{"compound": "ordered Mg0.4Cd0.4Zn0.2Te", "space_group": "#44", "method": "r2SCAN0", "strong-absorption edge at α = 10 × 10⁴ cm⁻¹ [eV]": 3.960, "reflectance R at λ = 589 nm [%]": 17.61, "real part of the complex refractive index at 589 nm": 2.446, "k (589 nm)": 0.000, "real part of the complex refractive index at 193 nm": 2.664, "k (193 nm)": 2.212}
{"compound": "AuCuK2Cl6", "space_group": "#139", "method": "DFT-r2SCAN", "remark": "doubtful: two programs disagree under PBEsol", "strong-absorption edge at α = 10 × 10⁴ cm⁻¹ [eV]": 0.424, "real part of the complex refractive index at 589 nm": 1.063, "k (589 nm)": 0.961}
{"compound": "Al4Ga2P5As", "space_group": "#156", "method": "DFT-r2SCAN", "strong-absorption edge at α = 10 × 10⁴ cm⁻¹ [eV]": 3.228, "reflectance R at λ = 589 nm [%]": 27.44, "real part of the complex refractive index at 589 nm": 3.200, "k (589 nm)": 0.002, "real part of the complex refractive index at 193 nm": 1.643, "k (193 nm)": 2.985}
{"compound": "MoSr3O6", "space_group": "#12", "system": "pressurized to 20 GPa", "method": "DFT-r2SCAN", "strong-absorption edge at α = 10 × 10⁴ cm⁻¹ [eV]": 3.347, "reflectance R at λ = 589 nm [%]": 16.37, "real part of the complex refractive index at 589 nm": 2.359, "k (589 nm)": 0.000, "real part of the complex refractive index at 193 nm": 1.558, "k (193 nm)": 0.143}
{"compound": "CaGeTe2", "space_group": "#227", "method": "DFT-PBEsol", "strong-absorption edge at α = 10 × 10⁴ cm⁻¹ [eV]": 1.865, "reflectance R at λ = 589 nm [%]": 49.69, "real part of the complex refractive index at 589 nm": 5.525, "k (589 nm)": 1.165, "real part of the complex refractive index at 193 nm": 0.576, "k (193 nm)": 1.663}
{"compound": "PbZnCdO4", "space_group": "#10", "method": "HSEsol", "strong-absorption edge at α = 10 × 10⁴ cm⁻¹ [eV]": 2.778, "reflectance R at λ = 589 nm [%]": 18.10, "real part of the complex refractive index at 589 nm": 2.474, "k (589 nm)": 0.119, "real part of the complex refractive index at 193 nm": 2.170, "k (193 nm)": 0.746}
{"compound": "AlAsSiS", "space_group": "P3m1", "system": "-0.5% biaxial strain in the (0001) plane", "method": "rev-vdW-DF2", "strong-absorption edge at α = 10 × 10⁴ cm⁻¹ [eV]": 2.466, "reflectance R at λ = 589 nm [%]": 32.52, "real part of the complex refractive index at 589 nm": 3.640, "k (589 nm)": 0.217, "real part of the complex refractive index at 193 nm": 1.591, "k (193 nm)": 2.977}
{"compound": "InMg2SbO6", "space_group": "#146", "method": "LAK", "strong-absorption edge at α = 10 × 10⁴ cm⁻¹ [eV]": 4.331, "reflectance R at λ = 589 nm [%]": 9.573, "real part of the complex refractive index at 589 nm": 1.896, "k (589 nm)": 0.000, "real part of the complex refractive index at 193 nm": 2.024, "k (193 nm)": 0.426}
{"compound": "ZrGeO4", "space_group": "#12", "method": "DFT-HSE06", "strong-absorption edge at α = 10 × 10⁴ cm⁻¹ [eV]": 6.291, "reflectance R at λ = 589 nm [%]": 9.499, "real part of the complex refractive index at 589 nm": 1.891, "k (589 nm)": 0.000, "real part of the complex refractive index at 193 nm": 2.511, "k (193 nm)": 0.223}
{"compound": "CsRbLa2O4", "space_group": "P-6m2", "system": "-2% uniaxial strain along [1-100]", "method": "DFT-PBEsol", "strong-absorption edge at α = 10 × 10⁴ cm⁻¹ [eV]": 4.163, "reflectance R at λ = 589 nm [%]": 13.29, "real part of the complex refractive index at 589 nm": 2.147, "k (589 nm)": 0.000, "real part of the complex refractive index at 193 nm": 2.163, "k (193 nm)": 1.060}
{"compound": "alpha-Al2SrO4", "method": "TM", "strong-absorption edge at α = 10 × 10⁴ cm⁻¹ [eV]": 5.613, "reflectance R at λ = 589 nm [%]": 7.388, "real part of the complex refractive index at 589 nm": 1.747, "k (589 nm)": 0.000, "real part of the complex refractive index at 193 nm": 2.155, "k (193 nm)": 0.286, "measured": "refractive index 1.649 (at 589 nm, least principal value)"}
{"compound": "Zn2BeCaS4", "space_group": "#121", "method": "DFT-PBEsol", "strong-absorption edge at α = 10 × 10⁴ cm⁻¹ [eV]": 3.398, "reflectance R at λ = 589 nm [%]": 20.73, "real part of the complex refractive index at 589 nm": 2.672, "k (589 nm)": 0.001, "real part of the complex refractive index at 193 nm": 2.007, "k (193 nm)": 1.658}
{"compound": "In3Ga4AlAs8", "space_group": "Pm", "method": "B1WC", "strong-absorption edge at α = 10 × 10⁴ cm⁻¹ [eV]": 2.486, "reflectance R at λ = 589 nm [%]": 32.61, "real part of the complex refractive index at 589 nm": 3.640, "k (589 nm)": 0.277, "real part of the complex refractive index at 193 nm": 1.545, "k (193 nm)": 2.828}
{"compound": "VRb2SeCl5", "space_group": "#107", "system": "lattice fixed to that of Rb2NbSeCl5", "method": "DFT-PBEsol", "strong-absorption edge at α = 10 × 10⁴ cm⁻¹ [eV]": 1.503, "reflectance R at λ = 589 nm [%]": 34.53, "real part of the complex refractive index at 589 nm": 1.835, "k (589 nm)": 1.782, "real part of the complex refractive index at 193 nm": 1.507, "k (193 nm)": 0.312}
{"compound": "Mg3S2Se", "space_group": "P63mc", "system": "at 2 GPa", "method": "DFT-PBEsol", "strong-absorption edge at α = 10 × 10⁴ cm⁻¹ [eV]": 4.400, "reflectance R at λ = 589 nm [%]": 15.58, "real part of the complex refractive index at 589 nm": 2.304, "k (589 nm)": 0.000, "real part of the complex refractive index at 193 nm": 2.270, "k (193 nm)": 1.685}
{"compound": "HfAg2SeO6", "space_group": "#146", "system": "lattice fixed to that of Ag2HfTeO6", "method": "DFT-r2SCAN", "strong-absorption edge at α = 10 × 10⁴ cm⁻¹ [eV]": 2.191, "reflectance R at λ = 589 nm [%]": 17.94, "real part of the complex refractive index at 589 nm": 2.386, "k (589 nm)": 0.407, "real part of the complex refractive index at 193 nm": 2.094, "k (193 nm)": 0.693}
{"compound": "PbGaF5", "space_group": "C2/c", "method": "DFT-PBEsol", "strong-absorption edge at α = 10 × 10⁴ cm⁻¹ [eV]": 5.146, "reflectance R at λ = 589 nm [%]": 6.553, "real part of the complex refractive index at 589 nm": 1.688, "k (589 nm)": 0.000, "real part of the complex refractive index at 193 nm": 2.043, "k (193 nm)": 0.463}
{"compound": "scheelite-type LuVO4", "space_group": "I41/a", "system": "+1% uniaxial strain along [110]", "method": "DFT-PBEsol", "strong-absorption edge at α = 10 × 10⁴ cm⁻¹ [eV]": 3.068, "reflectance R at λ = 589 nm [%]": 19.48, "real part of the complex refractive index at 589 nm": 2.580, "k (589 nm)": 0.000, "real part of the complex refractive index at 193 nm": 2.165, "k (193 nm)": 1.062}
{"compound": "BiMgCsCl6", "space_group": "#149", "system": "pressurized to 3 GPa", "method": "LAK", "strong-absorption edge at α = 10 × 10⁴ cm⁻¹ [eV]": 4.770, "reflectance R at λ = 589 nm [%]": 9.524, "real part of the complex refractive index at 589 nm": 1.893, "k (589 nm)": 0.000, "real part of the complex refractive index at 193 nm": 1.765, "k (193 nm)": 1.143}
{"compound": "TiLi2Na2S2O2", "space_group": "#12", "system": "pressurized to 16 GPa", "method": "DFT-HSE06", "strong-absorption edge at α = 10 × 10⁴ cm⁻¹ [eV]": 2.459, "reflectance R at λ = 589 nm [%]": 23.30, "real part of the complex refractive index at 589 nm": 2.846, "k (589 nm)": 0.226, "real part of the complex refractive index at 193 nm": 2.024, "k (193 nm)": 1.036}
{"compound": "MgIn2SnO6", "space_group": "P-3m1", "method": "r2SCAN+D3(BJ)", "strong-absorption edge at α = 10 × 10⁴ cm⁻¹ [eV]": 2.988, "reflectance R at λ = 589 nm [%]": 14.04, "real part of the complex refractive index at 589 nm": 2.159, "k (589 nm)": 0.259, "real part of the complex refractive index at 193 nm": 1.874, "k (193 nm)": 0.574}
{"compound": "M'-LuTaO4", "space_group": "P2/c", "system": "+1.5% biaxial strain in the (010) plane, other dimensions held", "method": "DFT-r2SCAN", "strong-absorption edge at α = 10 × 10⁴ cm⁻¹ [eV]": 5.019, "reflectance R at λ = 589 nm [%]": 13.99, "real part of the complex refractive index at 589 nm": 2.195, "k (589 nm)": 0.000, "real part of the complex refractive index at 193 nm": 2.425, "k (193 nm)": 1.040}
{"compound": "TaCdZnN3", "space_group": "#8", "method": "DFT-HSE06", "strong-absorption edge at α = 10 × 10⁴ cm⁻¹ [eV]": 3.952, "reflectance R at λ = 589 nm [%]": 19.03, "real part of the complex refractive index at 589 nm": 2.547, "k (589 nm)": 0.000, "real part of the complex refractive index at 193 nm": 2.678, "k (193 nm)": 1.480}
{"compound": "CdGeO3", "space_group": "#167", "method": "PBE0", "strong-absorption edge at α = 10 × 10⁴ cm⁻¹ [eV]": 5.035, "reflectance R at λ = 589 nm [%]": 10.74, "real part of the complex refractive index at 589 nm": 1.975, "k (589 nm)": 0.000, "real part of the complex refractive index at 193 nm": 2.255, "k (193 nm)": 0.337}